the reaction Ru(PhEt)(chd)(g) + 8 O2(g) → Ru(s) + C6H6(g) + 8 CO2(g) + 6 H2(g), PhEt: ethylbenzene, chd: 1,3-cyclohexadiene / CCSD(T) with measured sublimation enthalpies / reaction enthalpy at 298 K -33.84 eV